AlN(0001), with three F for every four top Al atoms, surface Al atom (bonded to 3 N; 2.0 Å below the adsorbate-free surface's top heavy atom) beside intact adsorbed MoO2Cl2, coverage 1.00 per nm²; HSE06 ΔSCF on r2SCAN+rVV10 geometries (remark: its lab check passed, but had no case like this; the slab has an unscreened polarization field; the slab's own field lowers the top's lines by roughly 0.55 eV against the substrate's; a bond of the surface opens); Al 2p3/2 relative binding energy (substrate line set to zero): 0.77 eV
pristine am-Al2O3 surface, surface Al atom (bonded to 3 O, and to C of the adsorbate; 0.1 Å below the adsorbate-free surface's top heavy atom) beside reacted InMe3 (split into C2H6In (on O) and CH3 (on Al)), coverage 0.90 per nm²; PBEsol ΔSCF on r2SCAN+rVV10 geometries (remark: its lab check passed, but had no case like this; one small patch, and a learned potential made the glass; other products may be lower); Al 2p3/2 relative binding energy (substrate line set to zero): -0.85 eV